Simulation summary

bare amorphous HfO2 substrate, reaction [C2H6N]* + Ru(tmm)(CO)3 → [C2H6N]Ru(tmm)(CO)2* + CO (Ru(tmm)(CO)3 = tricarbonyl(trimethylenemethane)ruthenium) at a full inhibitor layer of (dimethylamino)trimethylsilane (bound by SiMe3(NMe2) → SiC3H9* + C2H6N*; 0.8 per nm²), 10 Pa gas pressure, 1.19 nm² cell | transition-state theory on r²SCAN+rVV10 (remark: not checked against measurements; an unconfirmed saddle; one patch of a glass that a learned potential made; with estimated vibrations) | log10 of the prefactor of the reaction from the adsorbed state in s⁻¹ (250 °C) 13.1 | log10 of the rate constant of the reaction from the adsorbed state in s⁻¹ (250 °C) -9.9
TiN(111), with a full layer of NH in the places of the next N, reaction N-H* + MoF6 → N-MoF5* + HF, 0.93 nm² cell | RPBE//r²SCAN+rVV10 (remark: r2SCAN+rVV10 missed its lab check on barriers) | transition-state energy (relative to the separated reactants) 1.35 eV
bare W(110), reaction Mo(NMe2)4 → C8H23MoN4* + H* (by C-H scission; Mo(NMe2)4 = tetrakis(dimethylamido)molybdenum) at a full inhibitor layer of aniline (bound by aniline → C6H6N* + ½ H2; 2.7 per nm²), 1.48 nm² cell | r²SCAN+rVV10 (remark: the inhibitors move aside, over an unknown barrier) | Bader charge of the reacting C atom at the transition state 0.43 e | Bader charge of the reacting H atom at the transition state -0.33 e
bare Cu(110), reaction C4H9S* → C4H8 + SH* at a full inhibitor layer of butanethiol (bound by BuSH → C4H9S* + ½ H2; 5.6 per nm²), 1.08 nm² cell | transition-state theory on optB88-vdW//r²SCAN+rVV10 (remark: r2SCAN+rVV10 missed its lab check on layers' densities and losses; a surface atom is also pulled from its site; other bonds change too; with estimated vibrations) | log10 of the net rate per site in s⁻¹, ignoring competing reactions (150 °C) -5.3 | log10 of the net rate per site in s⁻¹, ignoring competing reactions (250 °C) -1.7 | log10 of the net rate per site in s⁻¹, ignoring competing reactions (350 °C) 0.7 | log10 of the net rate per site in s⁻¹, ignoring competing reactions (450 °C) 2.5
clean Ru(0001), reaction Ru(tmm)(CO)3 → Ru(tmm)(CO)2* + CO* (Ru(tmm)(CO)3 = tricarbonyl(trimethylenemethane)ruthenium) at a full inhibitor layer of acetone (bound by acetone → C3H5O* + ½ H2; 4.4 per nm²), 10 Pa gas pressure, 1.57 nm² cell | transition-state theory on optB88-vdW//r²SCAN+rVV10 (remark: not checked against measurements; from a constrained structure, not a true saddle; the inhibitors move aside, over an unknown barrier; the top may be a constrained point on the way into the layer; with estimated vibrations) | Arrhenius activation energy of the reaction from the adsorbed state (250 °C) 0.42 eV | log10 of the rate constant of the reaction from the adsorbed state in s⁻¹ (250 °C) 8.8 | log10 of the reverse rate constant in s⁻¹ (250 °C) -3.0 | log10 of the reaction probability per collision (250 °C) -1.7
bare CoSi2(111), ending in a Si-Co-Si trilayer versus amorphous SiO2 with 4.1 OH per nm², initial uptake of RuO4 with no inhibitor, P_prec = 10 Pa | transition-state theory on r²SCAN+rVV10 (no better than guessing on published processes) (remark: this method missed its lab check on sticking probabilities; first steps on ideal surfaces, not a film's selectivity; one patch of a glass that a learned potential made; the limits are for a further step that takes 1 s or no time; the slab has a lower form; this approach missed its lab check on selectivity; uptake on CoSi2(111) may be too high) | lower limit of log10 of the uptake rate on CoSi2(111) over that on SiO2 (150 °C) 11.3 | lower limit of log10 of the uptake rate on CoSi2(111) over that on SiO2 (250 °C) 10.0 | lower limit of log10 of the uptake rate on CoSi2(111) over that on SiO2 (350 °C) 9.1 | upper limit of log10 of the uptake rate on CoSi2(111) over that on SiO2 (150 °C) 23.4 | upper limit of log10 of the uptake rate on CoSi2(111) over that on SiO2 (250 °C) 22.0 | upper limit of log10 of the uptake rate on CoSi2(111) over that on SiO2 (350 °C) 21.1
a-SiO2 slab with 4.1 surface OH per nm², dicarbonyl(cyclopentadienyl)(ethyl)ruthenium adsorbed on a full inhibitor layer of bis(dimethylamino)dimethylsilane (bound by SiMe2(NMe2)2 + H* → SiC4H12N* + C2H7N; 2.1 per nm²), less one molecule per cell,, 10 Pa gas pressure, 1.45 nm² cell | transition-state theory on optB88-vdW//r²SCAN+rVV10 (remark: not checked against measurements; one patch of a glass that a learned potential made; the reference layer relaxed to a lower form; the slab has a lower form; with estimated vibrations) | log10 of the equilibrium fractional coverage by the intact molecule, ignoring reactions (250 °C) -5.0
amorphous Si3N4 with 4.3 NH2 and 4.3 NH per nm², carrying the product of RuCpEt(CO)2 → RuC9H10O2* (with new covalent bonds), reaction Ru(C5H5)Et(CO)2* + H2 → RuHEt(CO)2* + CpH, 10 Pa gas pressure, 1.16 nm² cell | transition-state theory on HSE06-D3(BJ)//r²SCAN+rVV10 (remark: not checked against measurements; its edge-sharing tetrahedra may be unusually reactive; one patch of a glass that a learned potential made; the reference surface relaxed to a lower form; the slab has a lower form) | Arrhenius activation energy of the reaction from the adsorbed state (250 °C) 1.75 eV | log10 of the rate constant of the reaction from the adsorbed state in s⁻¹ (250 °C) -5.6 | log10 of the reverse rate constant in s⁻¹ (250 °C) 9.3 | Arrhenius activation energy of desorption of the gaseous product (250 °C) 0.62 eV | log10 of the rate constant of desorption of the gaseous product in s⁻¹ (250 °C) 11.5 | log10 of the reaction probability per collision (250 °C) -18.4
clean Mo(110), reaction Si(OH)(OtBu)3 → Si(OtBu)3* + OH* (Si(OH)(OtBu)3 = tris(tert-butoxy)(hydroxy)silane) at a full inhibitor layer of aniline (bound by aniline → C6H6N* + ½ H2; 2.6 per nm²), less one molecule per cell,, surface cell area 1.54 nm² | r²SCAN+rVV10 (remark: not checked against measurements) | reaction energy (from the separated reactants to the adsorbed products) -0.92 eV
OH/H-terminated Si(100)-(2×1) (one of each per dimer, all OH on the same side of the dimer row), reaction O-H* + Ru(tmm)(CO)3 → O-Ru(CO)3(tmm·H)* (Ru(tmm)(CO)3 = tricarbonyl(trimethylenemethane)ruthenium), surface cell area 1.18 nm² | optB88-vdW//r²SCAN+rVV10 (remark: r2SCAN+rVV10 missed its lab check on barriers) | activation barrier (from the adsorbed state) 0.95 eV | transition-state energy (relative to the separated reactants) 0.27 eV
amorphous Al2O3 with 7.2 OH per nm², carrying the product of O-H* + Ru(C6H6)(chd) → O-Ru(C6H6)(chd·H)*, reaction Ru(C6H6)(chd·H)* + H2 → Ru(chd·H)(H2)* + C6H6 (with the co-reactant's H-H bond parted), 1.11 nm² cell | optB88-vdW//r²SCAN+rVV10 (remark: not checked against measurements; a higher saddle may lie on the way; a lower path may exist; one patch of a glass that a learned potential made; the slab has a lower form) | activation barrier (from the adsorbed state) 0.95 eV | transition-state energy (relative to the separated reactants) 0.80 eV
(0001) facet of hexagonal La2O3 bearing 10.0 hydroxyl (OH) groups per square nanometer, tricarbonyl(trimethylenemethane)ruthenium adsorbed on a full inhibitor layer of aniline (bound by aniline + OH* → C6H6N* + H2O; 3.3 per nm²), less one molecule per cell,, surface cell area 1.20 nm² | HSE06-D3(BJ)//r²SCAN+rVV10 (remark: not checked against measurements; the slab has a lower form; the surface has many forms, and lower ones may exist) | molecular adsorption energy (negative if bound) -0.88 eV